Computed values

At the r2SCAN+U+rVV10 level, K2MnCl5 in I4mm shows an electron density of states mass of 4.0 m_e, an effective density of conduction states at 300 K of 2e+20 per cm³, a distance to the next conduction band of its spin of 4.12 eV, a distance to the conduction bottom of the other spin of 2.39 eV, a hole mass of 2.4 m_e and a hole density of states mass of 1.9 m_e.
According to DFT-r2SCAN, the barium holmium oxide Ba3Ho4O9 in R32, rhombohedral has an electron density of states mass of 0.81 m_e, an effective density of conduction states at 300 K of 1.8e+19 per cm³, a distance to the next conduction band of 0.95 eV, a hole mass of 3.2 m_e, a hole density of states mass of 3.5 m_e and an effective density of valence states at 300 K of 1.6e+20 per cm³.
According to r2SCAN+rVV10, SrLaAgS3 in Pnma has an electron density of states mass of 1.6 m_e, an effective density of conduction states at 300 K of 5e+19 per cm³, a distance to the next conduction band of 0.00 eV, a hole mass of 1.3 m_e, a hole density of states mass of 2.0 m_e and an effective density of valence states at 300 K of 7e+19 per cm³.
At the DFT-r2SCAN level, Ra(BF4)2 in C2/m, monoclinic shows an electron density of states mass of 0.58 m_e, an effective density of conduction states at 300 K of 1.1e+19 per cm³, a distance to the next conduction band of 1.07 eV, a hole mass of 17 m_e, a hole density of states mass of 17 m_e and an effective density of valence states at 300 K of 1.8e+21 per cm³.
According to r2SCAN+rVV10, the cesium yttrium tin iodide CsYSnI6 in P312, trigonal has an electron density of states mass of 4.3 m_e, an effective density of conduction states at 300 K of 2.2e+20 per cm³, a distance to the next conduction band of 0.11 eV, a hole mass of 3.8 m_e, a hole density of states mass of 4.2 m_e and an effective density of valence states at 300 K of 2.1e+20 per cm³.
At the DFT-r2SCAN level, Li2Ti2NiPdGa2 in P-4m2, tetragonal shows an electron density of states mass of 1.9 m_e, an effective density of conduction states at 300 K of 6.4e+19 per cm³, a distance to the next conduction band of 0.31 eV, a hole mass of 1.3 m_e, a hole density of states mass of 3.6 m_e and an effective density of valence states at 300 K of 1.7e+20 per cm³.
At the r2SCAN+rVV10 level, the rubidium lithium uranium selenide RbLiU2Se5 in I4/mcm, tetragonal shows an electron density of states mass of 3.5 m_e, an effective density of conduction states at 300 K of 1.7e+20 per cm³, a distance to the next conduction band of its spin of 0.00 eV, a distance to the conduction bottom of the other spin of 0.76 eV, a hole mass of 2.6 m_e and a hole density of states mass of 2.0 m_e.
At the r2SCAN+rVV10 level, the rubidium tin arsenide RbSnAs in P3m1, trigonal shows an electron density of states mass of 0.12 m_e, an effective density of conduction states at 300 K of 1e+18 per cm³, a distance to the next conduction band of 2.02 eV, a hole mass of 0.38 m_e, a hole density of states mass of 1.2 m_e and an effective density of valence states at 300 K of 3.1e+19 per cm³.
At the r2SCAN+rVV10 level, K3La3ZrSe8 in R-3m shows an electron density of states mass of 0.88 m_e, an effective density of conduction states at 300 K of 2.1e+19 per cm³, a distance to the next conduction band of 0.23 eV, a hole mass of 1.1 m_e, a hole density of states mass of 2.2 m_e and an effective density of valence states at 300 K of 8.2e+19 per cm³.
According to r2SCAN+U, the nickel niobium oxide NiNbO4 in I4_1md, tetragonal has an electron density of states mass of 9.1 m_e, an effective density of conduction states at 300 K of 6.9e+20 per cm³, a distance to the next conduction band of its spin of 0.00 eV, a distance to the conduction bottom of the other spin of 1.59 eV, a hole mass of 2.1 m_e and a hole density of states mass of 1.6 m_e.
According to r2SCAN+rVV10, K2LaP2S7 in P2_1/c, monoclinic has an electron density of states mass of 2.1 m_e, an effective density of conduction states at 300 K of 7.8e+19 per cm³, a distance to the next conduction band of 0.00 eV, a hole mass of 2.1 m_e, a hole density of states mass of 3.5 m_e and an effective density of valence states at 300 K of 1.7e+20 per cm³.
At the r2SCAN+rVV10 level, Cs2SiOSe2 in C2/m, monoclinic shows an electron density of states mass of 0.37 m_e, an effective density of conduction states at 300 K of 5.8e+18 per cm³, a distance to the next conduction band of 0.85 eV, a hole mass of 3.2 m_e, a hole density of states mass of 6.0 m_e and an effective density of valence states at 300 K of 3.7e+20 per cm³.